First-principles data

A surface Zr atom (bonded to 6 O, and to Cl of the adsorbate; 1.7 Å below the adsorbate-free surface's top heavy atom) beside reacted HfCp2Cl2 (split into C10H10ClHf (on O) and Cl (on Zr)) on hydroxylated m-ZrO$_{2}$($\bar{1}$11) at a bridging OH coverage of 4.5 nm⁻² (surface coverage 0.75 nm⁻²) was studied in r²SCAN ΔSCF on r²SCAN+rVV10 geometries (remark: its lab check passed, but had no case like this; other products may be lower; less sure for a transition metal in a compound), where its Zr 3d5/2 binding energy shift relative to the substrate peak equals 0.10 eV, its initial-state term of ΔE$_{B}$(Zr 3d5/2) relative to the substrate line equals 0.11 eV and its final-state component of the Zr 3d5/2 CLS (referenced to the substrate line) equals -0.01 eV.
An O atom (bonded to 1 In, 1 Ga and 2 Zn; 3.32 Å from the defect) at an O vacancy holding two H (charge +2; as one H on metal and a hydroxyl; the missing O was bonded to 2 In, 1 Ga and 1 Zn; nearest metals Zn at 1.8 Å, Ga at 1.9 Å, In at 2.8 Å, In at 2.8 Å and In at 3.2 Å) in amorphous In-Ga-Zn oxide (In:Ga:Zn = 3:2:1) was studied in r²SCAN (remark: not checked against measurements; a learned potential made the glass; without the cell's charged background, about 0.2 eV higher per unit of positive charge; with the core hole its sign may differ), where its O 1s BE shift (initial state only) vs. mean O BE of the defect-free film equals 0.73 eV and its O 1s binding energy shift in the initial-state approximation, relative to the same atom without the defect equals 0.21 eV.
substitutional B on the Ta site in amorphous Ta$_{4}$N (averaged over sites) was studied in r²SCAN (remark: not checked against measurements; a learned potential made the glass; some hops differ from the host atom's; sites were chosen for an easy hop of the host's atom), where its vacancy binding energy, E$_{b}$, with a neighbouring Ta vacancy (positive if attractive) equals -0.58 eV and its relative activation energy for vacancy hopping vs Ta (barrier difference less binding) equals 0.85 eV.
Within PBE0-D3(BJ)/SMD//B3LYP-D4, aqueous scission of the Si-Si bond in SiF$_{2}$-Si by water, assisted by NH$_{3}$, on the edge of a 10-atom silicon cage terminated with H, a cluster model of Si (100) (3 additional explicit water molecules, 1 M etchant, associative mechanism) (remark: this method missed its lab check) is found to have a ΔG of the reactant complex vs. separated reactants (25 °C) of 38.0 kJ/mol, a Gibbs free energy of the first transition state (Si-O bond formation) relative to the separated reactants at 25 °C of 37.6 kJ/mol, a Gibbs free energy of the first intermediate (adduct) relative to the separated reactants at 25 °C of 20.4 kJ/mol, a ΔG of TS2 vs. separated reactants (H transfer, 25 °C) of 19.0 kJ/mol, a relative free energy at 25 °C of the adduct formed as the second intermediate, with the sum of the isolated reactants set to zero of -16.4 kJ/mol and a free energy of the third TS referenced to infinitely separated reactants (Si–Si breaks) at 25 °C of 12.1 kJ/mol.
Within r²SCAN+rVV10, Nd-doped polar orthorhombic ZrO$_{2}$ (Pca2₁) with Nd on 6.25% of cation sites and charge-compensating vacancies on 1.56% of O sites (film orientation (111), -2% biaxial strain, Zr$_{30}$Nd$_{2}$O$_{63}$ simulation cell, one quasi-random structure) is found to have a ⟨Z*⟩ of Nd of 4.20 e, a ⟨Z*⟩ of Zr of 5.35 e and a ⟨Z*⟩ of O of -2.68 e.
Within rev-vdW-DF2, H$_{2}$O$_{2}$* decomposition to 2 OH* on the (111) surface of rhodium already carrying 1.9 cyclopentadienyl (Cp) groups per square nanometer (slab cell with a surface area of 1.57 nm²) (remark: this method missed its lab check on clean surfaces' barriers; the clean surface's value is doubtful; the clean surface's cell may differ in width) is found to have a difference in gas-referenced transition-state energy between the covered and clean surfaces (covered − clean) of -0.10 eV.
Within PBEsol at r²SCAN's lattice, N on P's site next to O on P's site in zinc-blende GaP (space group F-43m) (charge 0, Cs symmetry, local vibrational mode: the 2nd highest of 5) is found to have a harmonic frequency calculated in the 64-atom host supercell with one k-point of 467 cm-1.
Within r²SCAN+rVV10, single Se atom on free-standing h-BN (monolayer), four-atom vacancy of one N and its three neighbours, 6 rim–H terminations (at its landing site) (remark: within the noise) is found to have a guest harmonic frequency ω (mode 3 in descending order, sheet held stationary) of 69 cm-1.
Within rev-vdW-DF2//r²SCAN+rVV10, the reaction PCl3(g) → PCl2* + Cl* (dissociative adsorption) at neighbouring atoms of two dimers in one row (bare Si and bare Si) on otherwise H-terminated Si(001)-(2×1) (in-plane supercell area 2.36 nm²) (remark: not checked against measurements) is found to have a precursor-state adsorption energy before reaction (negative = bound) of -1.24 eV and an E$_{rxn}$ (product vs. separated reactants) of -3.24 eV.
The vacancy–hydrogen complex ($\mathrm{V_{O}}$–$\mathrm{H_{i}}$) in zircon-type hafnium silicate (charge state -1) was studied in r²SCAN (remark: the vacancy's electrons may be shared out unevenly), where its average partial charge from Bader analysis of 2 oxygen atoms 2.8 Å away from the defect center equals -1.47 e, its Q_O (Bader, single atom at r = 3.0 Å from the defect centre) equals -1.49 e, its Q_O (Bader, single atom at r = 3.1 Å from the defect centre) equals -1.49 e, its Q_Si (Bader, single atom at r = 3.1 Å from the defect centre) equals 3.19 e, its Q_O (Bader, single atom at r = 3.2 Å from the defect centre) equals -1.49 e and its average partial charge from Bader analysis of 2 oxygen atoms 3.3 Å away from the defect center equals -1.48 e.
Within rev-vdW-DF2, the Si-terminated C49-TiSi$_{2}$(021) surface with one Si atom 5.1 Å below it replaced by S (cell axes ordered a < c < b) (remark: the real surface would probably be partly covered by its own adatoms) is found to have a z(S) − z(top atoms of clean surface) of -5.06 Å, a deviation of the sulfur atom from the regular lattice position of 0.03 Å, a nearest-neighbor S–Ti distance of 2.59 Å, a nearest-neighbor S–Si distance of 2.61 Å, a Bader effective charge of S of -1.04 e and a max. host atom displacement of 0.11 Å.
zinc interfacial diffusion at the coincidence-lattice interface of Rh(111) against Al-terminated Al$_{2}$O$_{3}$(0001) in its α phase (surface cell ratio 3:1, misorientation 30°, ε1 = -2.2% and ε2 = -2.2% in Al$_{2}$O$_{3}$) was studied in r²SCAN (remark: this method missed its lab check; an idealized interface; the cell's two interfaces act on each other across the thin layer), where its solute segregation energy from the preferred site in bulk rhodium (negative for binding) equals -0.29 eV.